First-principles data

At the r2SCAN meta-GGA level, an ordered alloy with N on 1 of 8 P sites in InP in F-43m (neutral In8P7N cell of symmetry F-43m, in tension along [111], other stresses relaxed) shows a d$_{min}$(In–N) at peak stress (neighbor pairs of the unstrained lattice) of 2.27 angstrom, a longest In-N distance at maximum stress among pairs that are neighbours in the undeformed lattice of 2.59 angstrom, a d$_{min}$(In–P) at peak stress (neighbor pairs of the unstrained lattice) of 2.54 angstrom and a longest In-P distance at maximum stress among pairs that are neighbours in the undeformed lattice of 2.79 angstrom.
At the ωB97M-V/SMD//B3LYP-D4 level, the third transition state in the aqueous oxidation of the Ga-As bond of Ga(OH)2(H2O)-AsH2 (a cluster model of GaAs) by H2O2 (1 further explicit water, etchant at 1 mol/L, multistep oxidation; at this point: As-O forms, Ga-As breaks, O-O breaks and H transfer) (remark: probably too high, as this functional overestimates saddles with a long O-O bond) shows a Ga–As(leaving group) Wiberg bond index of 0.22, a partial charge on the central Ga from IAO population analysis of 1.30 e and an IAO atomic charge on the departing As atom of 0.44 e.
At the DFT (PBEsol) level, antipolar orthorhombic (Pbca) ZrO$_{2}$ doped with 6.25 cat.% Sn (clamped to the polar phase's (111) plane at 0% biaxial strain, in its own lowest orientation, one quasi-random Zr30Sn2O64 cell) (remark: not checked against measurements) shows a shortest edge length of the pseudo-cubic unit cell of 5.031 angstrom, a middle pseudocubic lattice parameter of 5.074 angstrom and a longest edge of the pseudocubic cell of 5.253 angstrom.
At the r2SCAN meta-GGA level, the ($\mathrm{B_{Ga}}$–$\mathrm{V_{Ga}}$) defect complex in wurtzite GaN in P6$_{3}$mc, hexagonal (charge -1, C1 symmetry) shows an interatomic distance d_B–N from the defect B, averaged over 2 adjacent N atoms of 1.617 angstrom and a net integrated spin magnetization of 2 μB.
At the DFT-LDA level, zinc blende Al0.75Sc0.25N with Ca on 2.08% of the cation sites and O on 2.08% of the anion sites (stress-free, one quasi-random Al35Sc12CaN47O cell) (remark: not checked against measurements) shows an a-axis length of 4.472 angstrom.
At the DFT (PBEsol) level, antipolar orthorhombic (Pbca) ZrO2 with Tb on 12.5% of the cation sites and compensating vacancies on 3.12% of the O sites (stress-free, one quasi-random Zr28Tb4O62 cell) (remark: not checked against measurements) shows a shortest edge length of the pseudo-cubic unit cell of 5.077 angstrom, a middle pseudocubic lattice parameter of 5.137 angstrom and a longest edge of the pseudocubic cell of 5.265 angstrom.
According to r2SCAN meta-GGA, an O vacancy adjacent to the Si(001)/SiO$_{2}$ interface in model 3 (2.0 Å into the amorphous SiO2 from interface 1, total charge +1, reaction: among the atoms of Si-H-Si, a step that breaks Si-H and forms Si-Si and O-H) (remark: one path at one site in one model; the products have a lower arrangement; not checked against measurements) has an E$_{FS}$ − E$_{IS}$ of 1.05 eV.
At the DFT-LDA level, wurtzite GaN alloyed with Zn and Sn at 8.33% and 8.33% of the cation sites, respectively (stress-free, one quasi-random Ga40Zn4Sn4N48 cell, uniform polarization reversal through the layered hexagonal structure) (remark: not checked against measurements) shows an energy barrier for polarization reversal of 421.4 meV per formula unit, an energy of the switched state referenced to the as-built state, dopants staying on the same sites of 1.3 meV per formula unit and a switched charge density along c divided by two (P$_{s}$) of 133.2 μC/cm².